{"compound": "bixbyite In2O3", "space_group": "Ia-3, No. 206", "system": "Tc substituting for In, on In bonded to 6 O at 2.19 Å on average, magnetization 1 μB per cell at charge +3 and 2 μB per cell at charge +2", "method": "DFT-r2SCAN", "mass-weighted displacement ΔQ between charge states +3 and +2 [amu^½ Å]": 2.07, "peak atomic displacement for the +3/+2 charge-state pair [Å]": 0.17}
{"compound": "the reaction Al(CH3)3* → Al(CH3)2* + CH3* on Al-terminated θ-CuAl2(001) precovered with 3.8 (Cp) per nm²", "system": "1.83 nm² cell", "method": "harmonic transition-state theory on RPBE//rev-vdW-DF2", "remark": "the surface itself rearranges; the barrier may be far too high, as the path may not begin at the reactant's lowest pose; the layer rearranges into a higher form than its reference, and a lower one may exist; the search may have missed a lower arrangement of the layer", "200 °C forward rate constant, log10(k/s⁻¹)": -12.3, "300 °C forward rate constant, log10(k/s⁻¹)": -8.2, "400 °C forward rate constant, log10(k/s⁻¹)": -5.3}
{"compound": "reaction Ru(EtCp)(dmpd)* → Ru(EtCp)* + dmpd* on Ru(10-15)", "system": "dmpd: 2,4-dimethylpentadienyl", "method": "harmonic transition-state theory on r²SCAN+rVV10//rev-vdW-DF2", "remark": "the same calculation in rev-vdW-DF2 missed its lab check on barriers; an adsorbate's ring lies on the surface, and has nearly left its metal", "log₁₀(k_−1/s⁻¹), reverse step, per site with θ = 1 for each reacting adsorbate, T = 300 °C": -12.4}
{"compound": "amorphous oxide of In and Ga in the atomic ratio 2:1", "system": "In atom (bonded to 4 O; 3.56 Å from the defect) at an O vacancy with one H 2.6 Å away (charge -1; as H on metal; the missing O was bonded to 3 In and 1 Ga; the metals nearest to the vacant site are In at 1.7 Å, Ga at 2.2 Å, In at 2.2 Å, Ga at 2.5 Å and Ga at 3.5 Å)", "method": "LAK on r²SCAN geometries", "remark": "such values missed their lab check, which had only other elements; a learned potential made the glass; metals trap two of the electrons, and in HSE06 such forms are almost never as stable as charge +1", "indium-115 quadrupolar coupling C_Q [MHz]": 92}
{"compound": "hexagonal Ti2AlC", "space_group": "P6_3/mmc, No. 194", "system": "He interstitial, in a 1 bar helium atmosphere, barring compound formation", "method": "PBEsol on rescaled r²SCAN geometries", "remark": "not checked against measurements", "common logarithm of the equilibrium He-to-host atom ratio in solid solution at 100 °C": -38.9, "common logarithm of the equilibrium He-to-host atom ratio in solid solution at 400 °C": -24.3, "common logarithm of the equilibrium He-to-host atom ratio in solid solution at 800 °C": -17.5}
{"compound": "amorphous oxide with a metal composition of In:Ga:Zn = 4:1:1", "system": "O atom (bonded to 3 In; 3.13 Å from the defect) at interstitial H (charge -1; as H on metal; nearest metals Ga at 1.6 Å, In at 2.8 Å, In at 3.1 Å, In at 3.3 Å and Ga at 3.3 Å)", "method": "LAK on r²SCAN geometries", "remark": "such values missed their lab check; a learned potential made the glass; usually not the lowest form at this charge; the sign means little, as η is near 1", "C_Q(¹⁷O) [MHz]": 4.90}
{"compound": "amorphous As2Se3", "system": "one CO2 molecule", "method": "rev-vdW-DF2 on r²SCAN+rVV10 geometries", "remark": "not checked against measurements; a learned potential made the glass", "dissolution energy at the most favourable site (referenced to the free gas, negative for binding, 5-cell median) [eV]": -0.19}
{"compound": "near-interface V_W in a-HfO2/1L WS2", "system": "3.1 Å into monolayer WS2 from interface 2, site bonded to 6 S", "method": "HSE06+D3(BJ)", "remark": "one site in one model; the carrier is trapped on other atoms nearby; not converged with the cell's size; this method missed its lab check", "U_eff = E(q+1) + E(q−1) − 2E(q) at q = +1 [eV]": 0.06, "U_eff = E(q+1) + E(q−1) − 2E(q) at q = 0 [eV]": -0.01, "U_eff = E(q+1) + E(q−1) − 2E(q) at q = -3 [eV]": 0.58}
{"compound": "β-Si3N4(0001) with surface densities of 6.0 nm⁻² for OH and 6.0 nm⁻² for NH", "system": "band of the bend of OH bonded to Si (3 modes per cell) at the reacting site before the step O-H* + HfCl4 → O-HfCl3* + HCl, supercell cross-section 1.5 nm²", "method": "r²SCAN+rVV10", "remark": "such values missed their lab check in r2SCAN+rVV10", "harmonic band position averaged over modes with intensities as weights [cm-1]": 988, "harmonic frequency with H replaced by D [cm-1]": 752}
{"compound": "adsorbed layer of CO on Al-terminated Ni2Al3(10-11)", "system": "cell cross-section 1.21 nm^2", "method": "RPBE//rev-vdW-DF2", "remark": "not checked against measurements; the surface itself rearranges; a forced packing, past saturation", "coverage-averaged adsorption energy at 14.1/nm², per adsorbate, negative when stable [eV]": 0.01}
{"compound": "Cl-doped cubic SrTiO3 (Pm-3m) with 4.17% of the O sites substituted (2.1×10²¹ cm⁻³)", "system": "neutral dopants in a periodic supercell, undoped r2SCAN lattice parameters, without SOC", "method": "LAK on r²SCAN geometries", "remark": "the same calculation in HSE06 missed its lab check; forms that distort the whole host were lower", "optical effective mass of the undoped host in the rigid-band approximation at the same electron concentration [m0]": 0.818, "unscreened ħω_p (undoped host, rigid bands, same electron concentration) [eV]": 1.88}
{"compound": "cubic ZrN", "space_group": "Fm-3m, No. 225", "system": "He interstitial, in a 1 bar helium atmosphere, barring compound formation", "method": "DFT-r2SCAN", "remark": "not checked against measurements", "common logarithm of the equilibrium He-to-host atom ratio in solid solution at 100 °C": -61.4, "common logarithm of the equilibrium He-to-host atom ratio in solid solution at 400 °C": -37.0, "common logarithm of the equilibrium He-to-host atom ratio in solid solution at 800 °C": -25.7}
{"compound": "amorphous SiO2 between Mo(110) electrodes with 1.8 more O per nm²", "system": "O atom (bonded to 1 Si at 1.66 Å and 3 Mo at 2.20 to 2.33 Å; 3.7 Å from the defect's centre; 1.7 Å into the amorphous SiO2 from the electrode's outer plane) at interstitial C (0.3 Å outside the electrode's outer plane) in a stack", "method": "LAK ΔSCF on r²SCAN geometries", "remark": "atoms' shifts narrowly missed their lab check; one small model of the interface; the stack has a lower, rebuilt form; the oxide's binding energies are probably too high", "O 1s XPS peak position in binding energy (EF = 0, calibrated to one measured peak) [eV]": 531.72}
{"compound": "gas-phase conversion of RhCl3 to Rh(CH3CH2O)Cl2 via protonolysis by CH3CH2OH with release of HCl", "method": "collision-limit rate theory on PW6B95-D3(BJ)//ωB97X-D3(BJ)", "remark": "the same calculation in ωB97M-V missed its lab check on rates; no saddle was found, and the real rate may be far lower; a ground state's spin is unsure", "log10 of an upper limit on the rate constant (cm³ molecule⁻¹ s⁻¹) at 100 °C in the high-pressure limit": -12.0, "log10 of an upper limit on the rate constant (cm³ molecule⁻¹ s⁻¹) at 200 °C in the high-pressure limit": -11.7, "log10 of an upper limit on the rate constant (cm³ molecule⁻¹ s⁻¹) at 300 °C in the high-pressure limit": -11.4, "log10 of an upper limit on the rate constant (cm³ molecule⁻¹ s⁻¹) at 400 °C in the high-pressure limit": -11.2}
{"compound": "Al2O3 on 4H-SiC(0001)", "system": "O atom (bonded to 1 H at 0.96 Å and 2 Al at 1.82 to 1.98 Å; bonded to the added H; 3.2 Å into the amorphous Al2O3 from the interface at the Si face (0001) of 4H-SiC) at interstitial H (charge +1; 4.0 Å into the amorphous Al2O3 from the interface at the Si face (0001) of 4H-SiC) in a stack", "method": "r²SCAN ΔSCF on HSE06 geometries", "remark": "atoms' shifts narrowly missed their lab check; one small model of the interface", "ΔEB(O 1s) referenced to the average line position inside the a-Al2O3 layer without the defect [eV]": 2.21}
{"compound": "clean Si(100)-p(2×2) with buckled dimers", "system": "band of the skeletal bend at N bonded to two C and Si (mixed with the motion of the slab's own bonds; one mode per cell) at the reacting site after the step HfCp(NMe2)3 → Hf(C5H5)(NMe2)2* + NMe2*, supercell cross-section 1.2 nm²", "method": "rev-vdW-DF2", "remark": "not checked against measurements; the product may have lower forms", "integrated IR absorption intensity per cell, polarised along the surface normal [km/mol]": 0.5}
{"compound": "intermediate of the gas-phase ligand exchange Ni(CH2CHCH2)Cp + SiH2I2 → NiCpI + SiH2ICH2CHCH2", "system": "singlet, Ni–C not yet broken, Ni–I already formed, no other reacting bond present", "method": "ωB97X-D3(BJ)", "entropy with respect to the infinitely separated reactants (298 K, 1 bar) [J/(mol K)]": -175.7, "length of the extra nickel-silicon bond connecting the two reaction partners [Å]": 2.21, "Mayer bond order (MBO) of the additional Ni–Si bond linking the reactants": 0.68, "Σq_Hirshfeld (atoms of reactant 1) [e]": 0.17}
{"compound": "HfO2", "space_group": "Pca21", "system": "W on Hf's site, net spin 1 μB at charge -3 and 0 μB at charge -4", "method": "DD-r²SCAN", "mass-weighted displacement ΔQ between charge states -3 and -4 [amu^½ Å]": 7.78, "peak atomic displacement for the -3/-4 charge-state pair [Å]": 0.48}
{"compound": "bare TiO2 anatase (101)", "system": "reaction Ti(CF3COO)* + CF3COOH(g) → Ti(CF3COO)2* + H* (on O) at a top Ti atom (originally bonded to 5 O), 1.55 nm^2 surface supercell", "method": "HSE06-D3(BJ)//r²SCAN+rVV10", "remark": "not checked against measurements; a state may be metastable", "reaction energy of the ligand uptake step [eV]": -0.74}
{"compound": "amorphous oxide with a metal composition of In:Ga:Zn = 3:1:1", "system": "In atom (neighbours O at 2.02, 2.02, 2.13 and 2.17 Å; nearest metal Zn at 3.23 Å; 2.23 Å from the defect) at an O vacancy (charge +2; the missing O was bonded to 2 In and 2 Zn; nearest metals Zn at 2.1 Å, In at 2.2 Å, In at 2.4 Å, Zn at 3.1 Å and In at 3.8 Å)", "method": "HSE06 ΔSCF on r²SCAN geometries", "remark": "not checked against measurements; a learned potential made the glass; without the cell's charged background, about 0.2 eV higher per unit of positive charge", "In 3d XPS binding energy shift vs. the mean over In atoms in the defect-free film [eV]": 0.89}
{"compound": "the aqueous cleavage of the Si-N bond of Si(NH2)3-NH2 (a cluster model of silicon nitride) by HF2⁻", "system": "1 further explicit water, etchant at 1 mol/L, associative path", "method": "ωB97M-V/C-PCM//B3LYP-D4", "remark": "this method missed its lab check; with so few waters the barrier may be far off; ωB97M-V's Si-N barriers are far below those from measured etch rates", "Gibbs free energy barrier at 25 °C (largest rise from the reactants or any preceding minimum) [kJ mol⁻¹]": 66.7, "decadic logarithm of the Eyring–Polanyi rate per bond in s⁻¹ at 25 °C with etchant at 1 mol dm⁻³": 1.1}
{"compound": "MgAl2O4 spinel", "space_group": "Fd-3m", "system": "Mn on Mg's site", "method": "DFT-HSE06", "remark": "this method missed its lab check on levels", "emission linewidth at 300 K for electron capture by the +1 charge state [eV]": 0.88}
{"compound": "gas-phase ion-pair formation e⁻ + ScCl3(PMe3) → ScCl3⁻ + PMe3⁺ + e⁻", "method": "r²SCAN-D4//ωB97X-D3(BJ)", "remark": "not checked against measurements", "thermochemical threshold Eth(0 K) [eV]": 7.28}
{"compound": "HCHO* on Ir(111) with C5H5 preadsorbed at 1.9 nm⁻²", "system": "cell cross-section 1.61 nm^2", "method": "optB88-vdW//rev-vdW-DF2", "remark": "the same calculation in rev-vdW-DF2 missed its lab check on clean surfaces; the layer has a lower arrangement that the search missed", "E_ads (negative if bound) [eV]": -1.02}